Simulation summary

WMoN(11$\bar{2}$0) (R3m), film thickness 4.3 Å | DFT (PBEsol) | average nearest-neighbour interatomic distance 1.982 Å | separation of the film's two opposite outermost atomic planes 3.244 Å | smallest interatomic separation 1.937 Å
Pb$_{3}$S$_{2}$Se (P$\bar{1}$), neutral Se antisite on the S site (site 3 of 3), 36-atom simulation cell | HSE06 hybrid DFT | computed largest energy gap near the Fermi level 0.851 eV | computed HOMO-LUMO energy gap ΔE$_{HL}$ 0.851 eV
Si3Ge (P3m1) | GFN1-xTB (tight binding) | mixing energy relative to Si and Ge in the P63/mmc structure -66.48 meV atom⁻¹
ordered Mg$_{0.5}$Zn$_{0.5}$O, (010)-oriented film, thickness ≈ 11 Å, indexed as {10-10} in the underlying hexagonal cell | MS2 | computed bandgap 1.8 eV
PtNiGeSi(100) (Pmn2$_{1}$), film thickness 7.0 Å | PW91 | density of states within about 0.2 eV of the Fermi energy 0.465 states/eV per atom
Ga$_{6}$P$_{5}$N (P31m) | MACE-MPA-0 (machine-learned potential) | G$_{H}$ 41.12 GPa | Young's modulus E in the Hill approximation 104.2 GPa | maximum phonon frequency at Γ (simulation cell) 408.5 cm^-1 | alloy formation enthalpy from the P63mc parent compounds GaN and GaP 78.83 meV atom⁻¹ | isotropic Poisson ratio (VRH) 0.267 | theoretical Vickers hardness (H$_{v}$, empirical model) 6.209 GPa
ThRu2Ge2 (I4/mmm), neutral Ru-on-Th antisite, 25-atom cell | r2SCAN meta-GGA | density of states within about 0.4 eV of the Fermi energy 0.468 states/eV per atom
Bi2O2Se (I4/mmm), (101) surface, 7.4 Å film | DFT-LDA | ionization potential 5.0 eV [experimental value: Bi2O2Se (I4/mmm): ionisation energy = 5.1 eV (n-type, valence band level)]